DFT (LDA) predicts that a parallel bilayer of GaSe sliding from AbbA BccB to AbbA CaaC stacking (at +4% biaxial strain, sites lettered from the bottom, anions in capitals) (remark: not checked against measurements) has a monolayer (1L) 2D stiffness C11 of 59.7 N/m and a monolayer (1L) 2D stiffness C12 of 9.2 N/m.